Calculated properties

ordered CsMg₀.₅Cd₀.₅AuTe₂ [C222] by r²SCANh => magnetic moment per atom 0.00 Bohr magnetons per atom
ordered K₀.₅Na₂.₅VOS₃ [P2₁] by HSE06 hybrid DFT => magnetic moment per atom 0.00 Bohr magnetons per atom
Hf3InC [Pm-3m] by r²SCAN+rVV10 => magnetic moment per atom 0.00 Bohr magnetons per atom
CsLaSiO₄ [P2₁/c] by r2SCAN meta-GGA => magnetic moment per atom 0.00 Bohr magnetons per atom
Rb₄NaLu₃Ta₂O₁₂ [P2] by r²SCANh => magnetic moment per atom 0.00 Bohr magnetons per atom
Ti₂CTe₂ [R-3m] by optB86b-vdW => magnetic moment per atom 0.00 Bohr magnetons per atom
Tl3TaS2 [P-6m2] by r²SCAN+rVV10 => magnetic moment per atom 0.00 Bohr magnetons per atom
DyTaON2 [Pna21] by r2SCAN meta-GGA (remark: 4f moments left out) => magnetic moment per atom 0.00 Bohr magnetons per atom
Y₂AlTeSeBr₃Cl₂ [C2] by r2SCAN meta-GGA => magnetic moment per atom 0.00 Bohr magnetons per atom
molybdenum dioxide (MoO₂) [P6₃/mmc] by r²SCAN+D4 => magnetic moment per atom 0.00 Bohr magnetons per atom
Ta₉Nb₄O₁₀ [P4/mmm] by r2SCAN meta-GGA => magnetic moment per atom 0.00 Bohr magnetons per atom
Pt₃Ga₂Sb [Cmcm] by r²SCAN+rVV10 => magnetic moment per atom 0.00 Bohr magnetons per atom
ScTe₃ [Cmcm] by r2SCAN meta-GGA => magnetic moment per atom 0.00 Bohr magnetons per atom
Ni₄CoO₈ [R-3m] by r²SCAN+U => magnetic moment per atom 0.08 Bohr magnetons per atom
KRhTe₂ [R-3m] by r²SCANh => magnetic moment per atom 0.00 Bohr magnetons per atom
ordered La₂NiZr₀.₅Ti₀.₅O₆ [P-1] by r²SCAN+U => magnetic moment per atom 0.00 Bohr magnetons per atom